compound & symmetry & functional & remark & formation enthalpy [eV/atom] \\
\hline
Zr₂ZnO & Cmcm & MACE-MPA-0 (machine-learned potential) & - & -1.4 \\
Pt₃Cu₂ & P4/m & rev-vdW-DF2 & doubtful: it includes the strain energy of another functional's geometry & -0.1 \\
Sr₃Ta₂O₈ & R3̄m & GGA-PBEsol & - & -3.0 \\
Ba₂Sr₂SnS₅ & Cm & DFT-LDA & - & -1.9 \\
LaRuSn & C2/m & HSE & doubtful: it includes the strain energy of another functional's geometry & -0.7 \\
Ba₂SrZn₃O₆ & C2 & GGA-PBEsol & - & -2.1 \\
Ti₄Ru₅Al & P4/mmm & PET-MAD-S 1.6 (machine-learned potential) & - & -0.8 \\
KYSiS₄ & P2₁ & HSE & - & -1.6 \\